DFT results

## Al (space group Fm-3m), Ru_Al at the (111) intrinsic stacking fault
r2SCAN (VASP) results
remark: this method missed its lab check; the reference site may not be converged; no larger than its uncertainty
change in the fault energy per 1% of sites (estimated for a dilute random solution): 6.0 mJ/m²

## Ru (space group P63/mmc), osmium on a ruthenium site at an I1-type (0001) stacking fault
r²SCAN results
remark: this method missed its lab check
change in the fault energy per 1% of sites (estimated for a dilute random solution): 0.5 mJ/m²

## Ir (space group Fm-3m), Te_Ir at the (111) intrinsic stacking fault
r²SCAN results
remark: this method missed its lab check
change in the fault energy per 1% of sites (estimated for a dilute random solution): -19.6 mJ/m²

## Zr (space group P63/mmc), substitutional Cd solute on the Zr site at the (0001) deformation fault (I2)
r²SCAN results
remark: this method missed its lab check
change in the fault energy per 1% of sites (estimated for a dilute random solution): -12.5 mJ/m²

## Pt (space group Fm-3m), As_Pt at the (111) intrinsic stacking fault
r²SCAN results
remark: this method missed its lab check; a lower structure may be missing; may be too low, as whole planes slid
change in the fault energy per 1% of sites (estimated for a dilute random solution): -46.9 mJ/m²

## Ag (space group Fm-3m), Ru substituting for Ag at the (111) coherent twin boundary
r²SCAN results
remark: this method missed its lab check
change in the fault energy per 1% of sites (estimated for a dilute random solution): 2.7 mJ/m²

## Cu (space group Fm-3m), Si_Cu at the (111) intrinsic stacking fault
r²SCAN results
remark: this method missed its lab check
change in the fault energy per 1% of sites (estimated for a dilute random solution): -8.7 mJ/m²

## Rh (space group Fm-3m), La_Rh at the (111) intrinsic stacking fault
r²SCAN results
remark: this method missed its lab check
change in the fault energy per 1% of sites (estimated for a dilute random solution): -22.4 mJ/m²

## Ti (space group P63/mmc), substitutional Re solute on the Ti site at the (0001) deformation fault (I2)
r²SCAN results
remark: this method missed its lab check; a lower structure may be missing
change in the fault energy per 1% of sites (estimated for a dilute random solution): -15.4 mJ/m²

## Hf (space group P63/mmc), substitutional Be solute on the Hf site at the (0001) deformation fault (I2)
r²SCAN results
remark: this method missed its lab check
change in the fault energy per 1% of sites (estimated for a dilute random solution): -10.9 mJ/m²

## Au (space group Fm-3m), Ti substituting for Au at the (111) coherent twin boundary
r²SCAN results
remark: this method missed its lab check
change in the fault energy per 1% of sites (estimated for a dilute random solution): 1.9 mJ/m²